Q: What does revPBE give for Pt1 S8 Sn1 Zr2 (space group C2/c, #15) (remark: doubtful: it includes the strain energy of another functional's geometry)?
A: The energy relative to the C2/m order with 67% unlike pairs is -6.828 meV/atom.

Task: estimate the r²SCANh result for Ag1 Al3 Na2 O6 (space group C2/m, #12) (ordered C2/m structure with 56% unlike-atom pairs) (remark: doubtful: it includes the strain energy of another functional's geometry).
Answer: energy relative to the C2/m order with 67% unlike pairs -3.465 meV/atom

Task: estimate the PBEsol result for Zr2TiSnS8 (space group C2/c) (remark: doubtful: it includes the strain energy of another functional's geometry).
Answer: energy relative to the C2/m order with 67% unlike pairs -2.893 meV/atom

Q: What does PBEsol give for Li3 Ni2 O6 Sb1 (space group C2/c, #15) (remark: doubtful: it includes the strain energy of another functional's geometry)?
A: The energy relative to the C2/m order with 67% unlike pairs is 92.73 meV/atom.